We ran WC on the trigonal Zr$_{2}$HfN$_{3}$ (10-10) surface in P-3m1, trigonal (8.3 Å thick) and found that its density of states within about 0.2 eV of the Fermi level is 0.484 states/eV per atom. When the cubic W (111) surface in Pm-3n, cubic (5.5 Å thick) is calculated with r²SCAN, the density of states within about 0.2 eV of the Fermi level is 0.998 states/eV per atom. We ran GGA-PBEsol on the orthorhombic NbTaAsP (010) surface in Imm2, orthorhombic (5.1 Å thick) and found that its density of states within about 0.2 eV of the Fermi level is 0.997 states/eV per atom. We ran GGA-PBE on the monoclinic ordered CoSi$_{0.25}$Ge$_{0.75}$ (010) surface in Cm, monoclinic (3.6 Å thick) and found that its density of states within about 0.2 eV of the Fermi level is 0.857 states/eV per atom.